GGA-PBEsol predicts that the niobium silicide Nb2Si (I4/mcm) has a mean density of states in a window of roughly ±0.2 eV centred on E_F of 0.694 states/eV per atom, a Voigt–Reuss–Hill shear modulus of 103.7 GPa, a Hill-averaged Young's modulus of 265.9 GPa, a C11 of 321.4 GPa, a C12 of 141.4 GPa and a C13 of 153.0 GPa.
vdW-DF3-opt1 gives Hf3S2Se2Te2 (P3m1) a mean density of states in a window of roughly ±0.2 eV centred on E_F of 0.236 states/eV per atom.
rSCAN gives the V-Au compound VAu (P4/nmm) (4 GPa) a mean density of states in a window of roughly ±0.2 eV centred on E_F of 0.577 states/eV per atom, a Fermi-surface average of v_F of 3.897 10⁵ m/s, a near-E_F spin polarization of 25.66 % and a highest spin moment of any atom of 0.863 μ_B.
HSE06 hybrid DFT predicts that the Mo-In-Zn compound MoInZn2 (P4/mmm) has a mean density of states in a window of roughly ±0.2 eV centred on E_F of 0.499 states/eV per atom.
rSCAN gives beta-Cr2N a mean density of states in a window of roughly ±0.2 eV centred on E_F of 0.999 states/eV per atom.
HSE06 hybrid DFT gives HfMo2C2N (P3m1) a mean density of states in a window of roughly ±0.2 eV centred on E_F of 0.225 states/eV per atom.
r2SCAN meta-GGA predicts that the Zr-Ag-Zn compound Zr4AgZn (P4/mmm) (keeping the Ti4AgZn lattice) has a mean density of states in a window of roughly ±0.2 eV centred on E_F of 0.674 states/eV per atom, a direction-averaged Drude plasma frequency of 4.123 eV, an ab-plane unscreened plasma frequency of 4.188 eV, a free-carrier plasma energy in the c direction of 3.991 eV, a ρ × λ (directional average) of 13.12 10⁻¹⁶ Ω m² and a ρλ perpendicular to the c-axis of 12.29 10⁻¹⁶ Ω m².
v2-sregTM predicts that InAl3N2As2 (Cm) has a mean density of states in a window of roughly ±0.2 eV centred on E_F of 0.105 states/eV per atom.
r2SCAN meta-GGA gives the titanium tantalum nitride TiTa2N (P4/nmm) a mean density of states in a window of roughly ±0.2 eV centred on E_F of 0.553 states/eV per atom.
r²SCAN+SOC predicts that TiMoRu2 (Cmcm) has a mean density of states in a window of roughly ±0.2 eV centred on E_F of 0.836 states/eV per atom.
HSE06 hybrid DFT predicts that Au3AsTe4 (I-42m) (keeping the Cu3AsTe4 lattice) has a mean density of states in a window of roughly ±0.2 eV centred on E_F of 0.141 states/eV per atom.
HSE06 hybrid DFT predicts that SrAu2 (Fd-3m) has a mean density of states in a window of roughly ±0.2 eV centred on E_F of 0.577 states/eV per atom.